Simulation summary

[r2SCAN+SOC] TiVNb6 (P4/mmm): density of states within about 0.2 eV of the Fermi level = 1.622 states/eV per atom
[DFT (LDA)] YHfP2 (#166): density of states within about 0.2 eV of the Fermi level = 0.349 states/eV per atom, mean Fermi velocity = 6.880 10⁵ m/s
[DFT-PBEsol] CaPbO2S (#99): density of states within about 0.2 eV of the Fermi level = 0.184 states/eV per atom
[DFT-r2SCAN] Zr4AgGa (I422), -2.4% uniaxial strain along [100], other dimensions held: density of states within about 0.2 eV of the Fermi level = 1.012 states/eV per atom, energy relative to the unstrained cell = 6.012 meV/atom, uniaxial stress, positive in tension = -3.921 GPa
[r2SCAN+D3(BJ)-ATM] beta-molybdenum digermanide, +4.5% shear, axes [001] and [100]: density of states within about 0.2 eV of the Fermi level = 0.164 states/eV per atom, mean Fermi velocity = 4.353 10⁵ m/s, energy relative to the unstrained cell = 15.67 meV/atom, shear stress = 7.451 GPa
[revTPSS] Cr4Ru (#87), (001)-plane biaxial strain: +2%: density of states within about 0.2 eV of the Fermi level = 1.175 states/eV per atom
[DFT-PBEsol] Ba2Mn3As2O2 (#119): density of states within about 0.2 eV of the Fermi level = 0.410 states/eV per atom, spin polarisation near the Fermi level = -43.87 %, largest spin moment on one atom = 3.607 μB
[r2SCAN+rVV10] Al4NiZn3 (#123): density of states within about 0.2 eV of the Fermi level = 0.358 states/eV per atom
[rSCAN] Mo4GaGe (P4/mmm): density of states within about 0.2 eV of the Fermi level = 0.679 states/eV per atom
[DFT-HSE06] Nb2WMo (Fm-3m): density of states within about 0.2 eV of the Fermi level = 0.530 states/eV per atom, mean Fermi velocity = 8.666 10⁵ m/s, shear modulus (Hill average) = 69.46 GPa, Young's modulus (Hill average) = 190.4 GPa, elastic constant C11 = 407.9 GPa, elastic constant C12 = 165.0 GPa
[DFT-r2SCAN] In3GaP2Sb2 (#160), (0001)-plane biaxial strain: +2.4%: density of states within about 0.2 eV of the Fermi level = 0.028 states/eV per atom, energy relative to the unstrained cell = 11.79 meV/atom, mean in-plane stress, positive in tension = 2.625 GPa
[OFR2] Ir2ZnAl (#225): density of states within about 0.2 eV of the Fermi level = 0.246 states/eV per atom, mean Fermi velocity = 9.712 10⁵ m/s
[PBEsol+SOC] Mn2CoGe (#216), [001] axis strained uniaxially by -0.75% (remark: doubtful): density of states within about 0.2 eV of the Fermi level = 1.047 states/eV per atom, largest spin moment on one atom = 3.130 μB, largest orbital moment on one atom, in size = 0.055 μB
[DFT (LDA)] ZrTi2C (#65): density of states within about 0.2 eV of the Fermi level = 0.906 states/eV per atom, mean Fermi velocity = 2.817 10⁵ m/s
[DFT-r2SCAN] Mo2Co3Cu (#166) (remark: doubtful: the cells may be in different spin or electronic states, so their differences needn't come from the stated change): density of states within about 0.2 eV of the Fermi level = 0.841 states/eV per atom, shear modulus (Hill average) = 93.96 GPa, Young's modulus (Hill average) = 248.4 GPa, elastic constant C11 = 391.2 GPa, elastic constant C12 = 181.4 GPa, elastic constant C13 = 147.8 GPa
[DFT-PBEsol] Ag2CuSbO4 (#1): density of states within about 0.2 eV of the Fermi level = 0.276 states/eV per atom
[DFT-HSE06] PbSiCSn (#160): density of states within about 0.2 eV of the Fermi level = 0.267 states/eV per atom, mean Fermi velocity = 9.599 10⁵ m/s
[DFT-PBEsol] MgRuIrAl (#216): density of states within about 0.2 eV of the Fermi level = 0.841 states/eV per atom, mean Fermi velocity = 5.198 10⁵ m/s, shear modulus (Hill average) = 91.92 GPa, Young's modulus (Hill average) = 237.4 GPa, elastic constant C11 = 275.2 GPa, elastic constant C12 = 147.1 GPa
[OFR2] W3Ti (#223): density of states within about 0.2 eV of the Fermi level = 1.063 states/eV per atom
[DFT-HSE06] SrLi2Al3 (#191): density of states within about 0.2 eV of the Fermi level = 0.330 states/eV per atom
[DFT-HSE06] MnP-type nickel monosilicide, (100)-plane biaxial strain: -1%: density of states within about 0.2 eV of the Fermi level = 0.203 states/eV per atom, energy relative to the unstrained cell = 2.478 meV/atom, mean in-plane stress, positive in tension = -3.313 GPa
[MS-PBEl] ZrPdGe (#189): density of states within about 0.2 eV of the Fermi level = 0.392 states/eV per atom
[DFT-r2SCAN] Nb2CSi (P63/mmc): density of states within about 0.2 eV of the Fermi level = 0.325 states/eV per atom
[optB88-vdW] InGa2B2Bi5 (#160): density of states within about 0.2 eV of the Fermi level = 0.190 states/eV per atom